## TiHf₂N₂ in R3̄m, rhombohedral, +3.38% shear, axes [0001] and [11̄00]
WC results
remark: doubtful: the average over energy may be far from the value at the Fermi level itself, and can even change the other way
DOS within ~0.2 eV of E_F: 0.491 states/eV per atom

## InCu₂ in Cmcm, orthorhombic, external pressure of 8 GPa
DFT-LDA results
DOS within ~0.2 eV of E_F: 0.261 states/eV per atom

## Ru₂La₂GeSi in P4mm, tetragonal, external pressure of 8 GPa
MS-PBEl results
DOS within ~0.2 eV of E_F: 0.738 states/eV per atom

## CuMoV₂ in P4/mmm, tetragonal
DFT-LDA results
DOS within ~0.2 eV of E_F: 1.048 states/eV per atom
mean carrier speed at the Fermi energy: 2.812 10⁵ m/s

## Ti2Ru3AgAl2 in I-4m2
r²SCAN results
DOS within ~0.2 eV of E_F: 0.369 states/eV per atom

## SnCuHf in P6̄m2, hexagonal
r²SCAN results
DOS within ~0.2 eV of E_F: 0.367 states/eV per atom
Drude plasma energy ħω_p averaged over directions: 2.198 eV
unscreened plasma energy in the basal plane: 2.115 eV
Drude plasma energy ħω_p along the c axis: 2.354 eV
⟨ρλ⟩ (orientational average): 33.52 10⁻¹⁶ Ω m²
in-plane ρλ product: 36.64 10⁻¹⁶ Ω m²

## Mg2Ga in P-62m
TM results
DOS within ~0.2 eV of E_F: 0.301 states/eV per atom

## Mg₂Ge in P6̄2m, hexagonal
optB88-vdW results
DOS within ~0.2 eV of E_F: 0.220 states/eV per atom

## BiInY₆O₂ in Fm3̄m, cubic, +1% strain applied along the [110] axis
SCAN results
DOS within ~0.2 eV of E_F: 0.898 states/eV per atom

## In₂ZnHf in P4/mmm, tetragonal
WC results
DOS within ~0.2 eV of E_F: 0.340 states/eV per atom
isotropic shear modulus μ (Hill approximation): 53.44 GPa
Young's modulus (Voigt–Reuss–Hill average): 136.1 GPa
elastic modulus C11: 166.7 GPa
elastic modulus C12: 67.33 GPa
elastic modulus C13: 67.93 GPa

## WZrTa₂C₃ in R3m, rhombohedral
SCAN results
DOS within ~0.2 eV of E_F: 0.371 states/eV per atom

## GaPt₂Hf in P6₃/mmc, hexagonal, +1.5% isotropic strain within the (112̄0) plane
SCAN results
DOS within ~0.2 eV of E_F: 0.362 states/eV per atom

## Zn₄ScY in C2/m, monoclinic, at the lattice parameters of YScAg₄
r²SCAN results
DOS within ~0.2 eV of E_F: 0.662 states/eV per atom

## VNb₄C₂N₃ in P6̄m2, hexagonal
GGA-PBEsol results
DOS within ~0.2 eV of E_F: 0.491 states/eV per atom
isotropic shear modulus μ (Hill approximation): 179.6 GPa
Young's modulus (Voigt–Reuss–Hill average): 453.1 GPa
elastic modulus C11: 552.7 GPa
elastic modulus C12: 207.4 GPa
elastic modulus C13: 137.7 GPa

## Ga3InNAs3 in Pmm2
r²SCAN results
DOS within ~0.2 eV of E_F: 0.021 states/eV per atom

## Pb2GeSi7 in R3m, on the lattice of Sn2GeSi7
DFT-LDA results
DOS within ~0.2 eV of E_F: 0.114 states/eV per atom